DFT results

compound, space group, system, theory, remark, γ_surf [J/m2]
B2P2H7F3, "P1, No. 1", (010) face, r²SCAN+rVV10, -, 0.25
Co3Fe2W2Ti3NaAs6, "P3m1, No. 156", "(01-13) face, no spin", r2SCAN meta-GGA, may be polar, 1.83
sodalite-type Mg4P6N12S, -, (100) face, r2SCAN meta-GGA, may be polar, 2.30
alpha-MnTe, -, (10-11) face, r²SCAN+rVV10, may be polar, 0.72
BeNiMg2Ge2, "P-4m2, No. 115", "(113) face, no spin", r2SCAN meta-GGA, -, 1.10
YCoWO6, Pna21, "(101) surface, no spin", r²SCAN+rVV10, may be polar, 1.90
Ga5Be2Ti8Hf12Sb9, "P-62m, No. 189", (10-10) face, DFT (PBEsol), -, 1.42
RuSbAs, P21/c, (11-1) surface, r²SCAN+rVV10, -, 1.63
ScAs, "P63/mmc, No. 194", (21-30) face, r2SCAN meta-GGA, -, 0.77
La6Ni6P16S, I-43m, "(411) surface, no spin", r2SCAN meta-GGA, -, 1.21
Sc4ZnGe3O4, "P-4m2, No. 115", (102) face, DFT (PBEsol), -, 0.95
Cd5P2I4, "Cm, No. 8", (021) face, r²SCAN+rVV10, -, 0.33